{"formula": "Ba3In5", "sg": "P6_3/mmc", "case": "neutral In-site vacancy (10-fold site), supercell of 32 atoms", "xc": "r²SCAN+SOC", "electronic DOS in a window of about ±0.4 eV centered on the Fermi energy [states/eV per atom]": 0.527}
{"formula": "Sr2InSn", "sg": "P2_1/m", "case": "substitutional La on the Sr site (next to 4 In and 3 Sn), site fraction 1/16", "xc": "r²SCAN+D3(BJ)-ATM", "electronic DOS in a window of about ±0.4 eV centered on the Fermi energy [states/eV per atom]": 0.474}
{"formula": "Sc4N2Se3", "sg": "C2/m", "case": "substitutional Ge on the N site, site fraction 1/6", "xc": "HSE06", "substitution energy E_sub [eV]": 4.7}
{"formula": "L21 HfCo2Sn", "case": "substitutional Ni on the Co site, site fraction 1/16", "xc": "PBEsol", "remark": "doubtful", "net spin magnetic moment per cell [μ_B]": 13.59}